We ran scalar-relativistic LDA on an isolated pair of neutral Ti and Ag atoms (lowest electronic state found, head-on collision, by centre-of-mass energy) (remark: not checked against measurements) and found that its distance of closest approach at 1000 eV is 0.597 Å and its distance of closest approach at 3000 eV is 0.4118 Å.

When a pair of neutral Ne and Rb atoms in vacuum (lowest-energy state found, zero impact parameter, as a function of c.m. collision energy) is calculated with scalar-relativistic LDA (remark: not checked against measurements), the distance of closest approach at 1 eV is 2.071 Å, the distance of closest approach at 3 eV is 1.818 Å, the distance of closest approach at 10 eV is 1.517 Å, the distance of closest approach at 30 eV is 1.214 Å, the distance of closest approach at 100 eV is 0.901 Å and the distance of closest approach at 300 eV is 0.679 Å.

When an isolated pair of neutral He and Mn atoms (lowest electronic state found, head-on collision, by centre-of-mass energy) is calculated with scalar-relativistic ωB97M-V (remark: not checked against measurements), the distance of closest approach at 1000 eV is 0.2177 Å and the distance of closest approach at 3000 eV is 0.1156 Å.

When a pair of neutral Cu and La atoms in vacuum (lowest-energy state found, zero impact parameter, as a function of c.m. collision energy) is calculated with scalar-relativistic Hartree-Fock (remark: not checked against measurements), the distance of closest approach at 3 eV is 2.021 Å, the distance of closest approach at 10 eV is 1.658 Å, the distance of closest approach at 30 eV is 1.381 Å, the distance of closest approach at 100 eV is 1.099 Å, the distance of closest approach at 300 eV is 0.873 Å and the distance of closest approach at 1000 eV is 0.643 Å.

We ran scalar-relativistic r²SCAN on a pair of neutral Zr and Xe atoms in vacuum (lowest-energy state found, zero impact parameter, as a function of c.m. collision energy) (remark: not checked against measurements) and found that its distance of closest approach at 300 eV is 0.977 Å, its distance of closest approach at 1000 eV is 0.708 Å and its distance of closest approach at 3000 eV is 0.504 Å.

We ran scalar-relativistic PBE0 on a pair of neutral Ge and Ta atoms in vacuum (lowest-energy state found, zero impact parameter, as a function of c.m. collision energy) (remark: not checked against measurements) and found that its distance of closest approach at 300 eV is 0.887 Å, its distance of closest approach at 1000 eV is 0.662 Å and its distance of closest approach at 3000 eV is 0.4873 Å.

We ran scalar-relativistic r²SCAN on an isolated pair of neutral Ag and Cs atoms (lowest electronic state found, head-on collision, by centre-of-mass energy) (remark: not checked against measurements) and found that its distance of closest approach at 1000 eV is 0.729 Å and its distance of closest approach at 3000 eV is 0.527 Å.

When a pair of neutral Mo and Sn atoms in vacuum (lowest-energy state found, zero impact parameter, as a function of c.m. collision energy) is calculated with scalar-relativistic LDA (remark: not checked against measurements), the distance of closest approach at 1000 eV is 0.700 Å and the distance of closest approach at 3000 eV is 0.500 Å.

When a pair of neutral F and Hf atoms in vacuum (lowest-energy state found, zero impact parameter, as a function of c.m. collision energy) is calculated with scalar-relativistic PBE0 (remark: not checked against measurements; lacks spin-orbit coupling, which matters here), the distance of closest approach at 1 eV is 1.385 Å, the distance of closest approach at 3 eV is 1.348 Å, the distance of closest approach at 10 eV is 1.255 Å, the distance of closest approach at 30 eV is 1.103 Å and the distance of closest approach at 100 eV is 0.886 Å.

When a pair of neutral N and Ru atoms in vacuum (lowest-energy state found, zero impact parameter, as a function of c.m. collision energy) is calculated with scalar-relativistic LDA (remark: not checked against measurements), the distance of closest approach at 1000 eV is 0.4226 Å and the distance of closest approach at 3000 eV is 0.2751 Å.

We ran scalar-relativistic CCSD(T) on an isolated pair of neutral Cr and As atoms (lowest electronic state found, head-on collision, by centre-of-mass energy) (remark: not checked against measurements; less sure, as one determinant describes the pair poorly) and found that its distance of closest approach at 10 eV is 1.497 Å.

We ran scalar-relativistic MP2 on a pair of neutral K and Tl atoms in vacuum (lowest-energy state found, zero impact parameter, as a function of c.m. collision energy) (remark: not checked against measurements) and found that its distance of closest approach at 300 eV is 0.880 Å, its distance of closest approach at 1000 eV is 0.637 Å and its distance of closest approach at 3000 eV is 0.4467 Å.

We ran scalar-relativistic PBE0 on a pair of neutral Ge and Xe atoms in vacuum (lowest-energy state found, zero impact parameter, as a function of c.m. collision energy) (remark: not checked against measurements) and found that its distance of closest approach at 1 eV is 2.351 Å, its distance of closest approach at 3 eV is 2.109 Å, its distance of closest approach at 10 eV is 1.802 Å, its distance of closest approach at 30 eV is 1.503 Å, its distance of closest approach at 100 eV is 1.174 Å and its distance of closest approach at 300 eV is 0.911 Å.

We ran scalar-relativistic CCSD(T) on a pair of neutral H and Ga atoms in vacuum (lowest-energy state found, zero impact parameter, as a function of c.m. collision energy) (remark: not checked against measurements) and found that its distance of closest approach at 1 eV is 1.089 Å, its distance of closest approach at 3 eV is 1.012 Å, its distance of closest approach at 10 eV is 0.855 Å, its distance of closest approach at 30 eV is 0.655 Å, its distance of closest approach at 100 eV is 0.4352 Å and its distance of closest approach at 300 eV is 0.2861 Å.

We ran scalar-relativistic LDA on a pair of neutral O and Zr atoms in vacuum (lowest-energy state found, zero impact parameter, as a function of c.m. collision energy) (remark: not checked against measurements) and found that its distance of closest approach at 1000 eV is 0.4316 Å and its distance of closest approach at 3000 eV is 0.2813 Å.

We ran scalar-relativistic Hartree-Fock on a pair of neutral Mn and Ba atoms in vacuum (lowest-energy state found, zero impact parameter, as a function of c.m. collision energy) (remark: not checked against measurements) and found that its distance of closest approach at 3 eV is 2.388 Å, its distance of closest approach at 10 eV is 1.844 Å, its distance of closest approach at 30 eV is 1.453 Å, its distance of closest approach at 100 eV is 1.121 Å, its distance of closest approach at 300 eV is 0.871 Å and its distance of closest approach at 1000 eV is 0.622 Å.

When a pair of neutral C and Nb atoms in vacuum (lowest-energy state found, zero impact parameter, as a function of c.m. collision energy) is calculated with scalar-relativistic MP2 (remark: not checked against measurements), the distance of closest approach at 1 eV is 1.285 Å, the distance of closest approach at 3 eV is 1.248 Å, the distance of closest approach at 10 eV is 1.154 Å, the distance of closest approach at 30 eV is 1.012 Å, the distance of closest approach at 100 eV is 0.809 Å and the distance of closest approach at 300 eV is 0.605 Å.

When a pair of neutral Na and Ti atoms in vacuum (lowest-energy state found, zero impact parameter, as a function of c.m. collision energy) is calculated with scalar-relativistic MP2 (remark: not checked against measurements), the distance of closest approach at 10 eV is 1.445 Å, the distance of closest approach at 30 eV is 1.171 Å, the distance of closest approach at 100 eV is 0.861 Å, the distance of closest approach at 300 eV is 0.607 Å, the distance of closest approach at 1000 eV is 0.4103 Å and the distance of closest approach at 3000 eV is 0.2539 Å.

We ran scalar-relativistic r²SCAN on a pair of neutral Mo and I atoms in vacuum (lowest-energy state found, zero impact parameter, as a function of c.m. collision energy) (remark: not checked against measurements) and found that its distance of closest approach at 1 eV is 2.048 Å, its distance of closest approach at 3 eV is 1.960 Å, its distance of closest approach at 10 eV is 1.782 Å, its distance of closest approach at 30 eV is 1.549 Å, its distance of closest approach at 100 eV is 1.248 Å and its distance of closest approach at 300 eV is 0.971 Å.

We ran scalar-relativistic ωB97M-V on a pair of neutral Li and Lu atoms in vacuum (lowest-energy state found, zero impact parameter, as a function of c.m. collision energy) (remark: not checked against measurements) and found that its distance of closest approach at 1 eV is 1.993 Å, its distance of closest approach at 3 eV is 1.653 Å, its distance of closest approach at 10 eV is 1.298 Å, its distance of closest approach at 30 eV is 1.022 Å, its distance of closest approach at 100 eV is 0.740 Å and its distance of closest approach at 300 eV is 0.526 Å.

When the isolated neutral Cl–Cl diatomic system (lowest-energy state found, zero impact parameter, as a function of c.m. collision energy) is calculated with scalar-relativistic MP2 (remark: not checked against measurements), the distance of closest approach at 1000 eV is 0.4397 Å.

We ran scalar-relativistic MP2 on a pair of neutral Ni and Y atoms in vacuum (lowest-energy state found, zero impact parameter, as a function of c.m. collision energy) (remark: not checked against measurements) and found that its distance of closest approach at 300 eV is 0.799 Å, its distance of closest approach at 1000 eV is 0.597 Å and its distance of closest approach at 3000 eV is 0.4157 Å.

When a pair of neutral Ca and Cs atoms in vacuum (lowest-energy state found, zero impact parameter, as a function of c.m. collision energy) is calculated with scalar-relativistic CCSD(T) (remark: not checked against measurements; less sure, as one determinant describes the pair poorly), the distance of closest approach at 10 eV is 1.963 Å.

When an isolated pair of neutral Mg and Pt atoms (lowest electronic state found, head-on collision, by centre-of-mass energy) is calculated with scalar-relativistic r²SCAN (remark: not checked against measurements; lacks spin-orbit coupling, which matters here), the distance of closest approach at 1 eV is 1.760 Å, the distance of closest approach at 3 eV is 1.672 Å, the distance of closest approach at 10 eV is 1.498 Å, the distance of closest approach at 30 eV is 1.280 Å and the distance of closest approach at 100 eV is 1.019 Å.

We ran scalar-relativistic PBE0 on a pair of neutral He and Be atoms in vacuum (lowest-energy state found, zero impact parameter, as a function of c.m. collision energy) (remark: not checked against measurements) and found that its distance of closest approach at 1000 eV is 0.0790 Å.

When a pair of neutral Rb and Pd atoms in vacuum (lowest-energy state found, zero impact parameter, as a function of c.m. collision energy) is calculated with scalar-relativistic MP2 (remark: not checked against measurements), the distance of closest approach at 1 eV is 1.929 Å, the distance of closest approach at 3 eV is 1.809 Å, the distance of closest approach at 10 eV is 1.614 Å, the distance of closest approach at 30 eV is 1.396 Å, the distance of closest approach at 100 eV is 1.137 Å and the distance of closest approach at 300 eV is 0.909 Å.

We ran scalar-relativistic PBE0 on a pair of neutral Cr and Ir atoms in vacuum (lowest-energy state found, zero impact parameter, as a function of c.m. collision energy) (remark: not checked against measurements; lacks spin-orbit coupling, which matters here) and found that its distance of closest approach at 1 eV is 1.675 Å, its distance of closest approach at 3 eV is 1.594 Å, its distance of closest approach at 10 eV is 1.450 Å, its distance of closest approach at 30 eV is 1.277 Å and its distance of closest approach at 100 eV is 1.058 Å.

We ran scalar-relativistic MP2 on a pair of neutral Cd and Re atoms in vacuum (lowest-energy state found, zero impact parameter, as a function of c.m. collision energy) (remark: not checked against measurements; lacks spin-orbit coupling, which matters here) and found that its distance of closest approach at 3 eV is 2.152 Å, its distance of closest approach at 10 eV is 1.839 Å, its distance of closest approach at 30 eV is 1.542 Å and its distance of closest approach at 100 eV is 1.230 Å.

We ran scalar-relativistic CCSD(T) on a pair of neutral Cl and Te atoms in vacuum (lowest-energy state found, zero impact parameter, as a function of c.m. collision energy) (remark: not checked against measurements) and found that its distance of closest approach at 1 eV is 1.853 Å, its distance of closest approach at 3 eV is 1.774 Å, its distance of closest approach at 10 eV is 1.615 Å, its distance of closest approach at 30 eV is 1.404 Å, its distance of closest approach at 100 eV is 1.115 Å and its distance of closest approach at 300 eV is 0.838 Å.

We ran scalar-relativistic r²SCAN on an isolated pair of neutral H and Na atoms (lowest electronic state found, head-on collision, by centre-of-mass energy) (remark: not checked against measurements) and found that its distance of closest approach at 1 eV is 1.191 Å, its distance of closest approach at 3 eV is 1.057 Å, its distance of closest approach at 10 eV is 0.797 Å, its distance of closest approach at 30 eV is 0.521 Å, its distance of closest approach at 100 eV is 0.3239 Å and its distance of closest approach at 300 eV is 0.1961 Å.

We ran scalar-relativistic Hartree-Fock on a pair of neutral K and Zr atoms in vacuum (lowest-energy state found, zero impact parameter, as a function of c.m. collision energy) (remark: not checked against measurements) and found that its distance of closest approach at 1 eV is 2.633 Å, its distance of closest approach at 3 eV is 2.181 Å, its distance of closest approach at 10 eV is 1.771 Å, its distance of closest approach at 30 eV is 1.436 Å, its distance of closest approach at 100 eV is 1.087 Å and its distance of closest approach at 300 eV is 0.819 Å.

We ran scalar-relativistic Hartree-Fock on an isolated pair of neutral P and Os atoms (lowest electronic state found, head-on collision, by centre-of-mass energy) (remark: not checked against measurements) and found that its distance of closest approach at 1000 eV is 0.578 Å and its distance of closest approach at 3000 eV is 0.4065 Å.